Simulation summary

Compound, System, Method, Remark, Result
an In vacancy near the interface of HfO2 on In-terminated InAs(001), "3.5 Å into the InAs from interface 2, the lower cation-terminated (001) face of InAs against HfO2, at a site bonded to 4 As", r²SCAN, one site in one model; one charge is only metastable; the defect moves or rebonds away from this site; not converged with the cell's size; the same calculation in HSE06 missed its lab check, "ε(+1/-1) − E_VBM, InAs 0.38 eV"
an O vacancy near the interface of Al2O3 on In-terminated InAs(001), "1.1 Å into the amorphous Al2O3 from interface 2, the lower cation-terminated (001) face of InAs against Al2O3, at a site bonded to 2 Al + 1 In", TASK, one site in one model; a metastable level in HSE06; not converged with the cell's size; the same calculation in HSE06 missed its lab check, "ε(+1/0) − E_VBM, InAs 0.42 eV"